compound	case	functional	remark	¹⁷O quadrupolar coupling constant C_Q [MHz]
a-InGaZnO4 (cooling rate 270 K/ps)	O atom (bonded to 1 In and 2 Ga at 1.86 to 2.34 Å), melt-quench model no. 5, without defects	r²SCAN with semicore states	such values missed their lab check; a learned potential made the glass	4.63